First-principles data

r2SCAN+rVV10 gives H-covered RuAl(110) at a coverage of 23.9 H atoms/nm², starting from the clean surface (1.00 nm² cell) (remark: from a provisional projection; r2SCAN+rVV10's magnetism here may be an artefact) a mean H-Ru ICOHP (added H bonded to 1 Ru) of -3.16 eV and a mean H-Ru bond order ICOBI (added H bonded to 1 Ru) of 0.56.